We ran r2SCAN on TbAu2TlAs2 [P63/mmc, no. 194] and found that its density is 10.38 g/cm^3, its energy above the lowest-energy combination of other phases is 67 meV atom⁻¹ and its density of states at the Fermi level is 0.22 per eV per atom. When RuPt2Au2 [R-3m, no. 166] is calculated with r2SCAN, the density is 18.59 g/cm^3, the energy above the lowest-energy combination of other phases is 70 meV atom⁻¹, the cohesive energy of the solid is 4.85 eV/atom and the density of states at the Fermi level is 0.77 per eV per atom. When InTi4N5 [C2/m] is calculated with r2SCAN, the density is 5.55 g/cm^3, the energy above the lowest-energy combination of other phases is 39 meV atom⁻¹, the cohesive energy of the solid is 6.06 eV/atom and the density of states at the Fermi level is 0.31 per eV per atom. We ran r²SCAN+rVV10 on Rb4AsCl3 [P21, no. 4] and found that its density is 3.13 g/cm^3, its energy above the lowest-energy combination of other phases is 29 meV atom⁻¹ and its cohesive energy of the solid is 3.12 eV/atom. We ran rev-vdW-DF2 on ReTe2 [P-1, no. 2] and found that its density is 9.45 g/cm^3 and its energy above the lowest-energy combination of other phases is 58 meV atom⁻¹. Experimentally, ReTe2 (orthorhombic, Pbca) has a density of 9.712 g/cm³ (calculated from lattice constants). When La12BiCuMg5Pt5O36 [P-1, no. 2] is calculated with r2SCAN, the density is 7.86 g/cm^3, the energy above the lowest-energy combination of other phases is 27 meV atom⁻¹ and the cohesive energy of the solid is 5.87 eV/atom. We ran r2SCAN on Zr8N7 [Fm-3m, no. 225] and found that its density is 7.11 g/cm^3, its energy above the lowest-energy combination of other phases is 12 meV atom⁻¹, its cohesive energy of the solid is 7.10 eV/atom and its density of states at the Fermi level is 0.44 per eV per atom. When Cu5AuGe5BO18 [P1, no. 1] is calculated with r²SCAN+U, the density is 3.96 g/cm^3 and the energy above the lowest-energy combination of other phases is 77 meV atom⁻¹.